First-principles data

When Pb2CdSnTe4 (R3m) is calculated with r2SCAN, the electron effective mass m* is 0.17 m0. We ran HSE06+D3 on C51H33Cl3O4S4 (P1) and found that its electron effective mass m* is 5.26 m0. We ran r2SCAN on Li2CuPS4 (I-42m) and found that its electron effective mass m* is 0.52 m0. When rhombohedral SnLa₂Br₂ (R3̄m, No. 166) is calculated with TPSS (remark: doubtful: the gap is so narrow that the bands may be inverted), the electron effective mass m* is 0.30 m0. When triclinic C₆H₁₂N₂PdS₄ (P1̄, No. 2) (biaxially strained by -3% in the (100) plane, cell otherwise fixed) is calculated with r2SCAN+D3(BJ) (remark: doubtful), the electron effective mass m* is 5.74 m0. We ran optB88-vdW on Hf2TiSiO8 (P2/m) (remark: doubtful) and found that its electron effective mass m* is 1.30 m0. We ran LDA on monoclinic ordered AlSe₀.₅S₀.₅ (P2₁/m, No. 11) (remark: doubtful) and found that its electron effective mass m* is 0.40 m0. We ran r2SCAN+D3(BJ) on In2Al2STe3 (P3m1) and found that its electron effective mass m* is 0.20 m0. When orthorhombic MgGe₂ZnO₄ (Pmm2, No. 25) is calculated with r2SCAN+D3(BJ), the electron effective mass m* is 0.64 m0. When Ga4TaNb3O16 (C2) is calculated with r2SCAN, the electron effective mass m* is 1.12 m0. We ran r2SCAN+SOC on tetragonal Li₁₀SiP₂S₁₂ (P4₂mc, No. 105) and found that its electron effective mass m* is 0.56 m0. We ran WC on trigonal Pb₂CaS₃ (P3̄m1, No. 164) and found that its electron effective mass m* is 0.23 m0. We ran HSE06 on rhombohedral NaBrF₆ (R3̄m, No. 166) (remark: doubtful) and found that its electron effective mass m* is 1.89 m0. We ran HSE06 on monoclinic K₂Se₅ (C2/m, No. 12) (pressurized to 4 GPa) and found that its electron effective mass m* is 0.30 m0. When LaLuO3 (P3m1) (+1.5% uniaxial strain along [11-20]) is calculated with PBEsol, the electron effective mass m* is 1.08 m0. We ran WC on tetragonal β-Bi₂O₃ ((001) biaxial strain, ε = +1%) and found that its electron effective mass m* is 0.45 m0.